[Boltzmann equation in the hybrid HSE06] 2H-zinc(II) sulfide, temperature: 800: avg. phonon linewidth/frequency (800 K, BTE, HSE06) = 6.03 %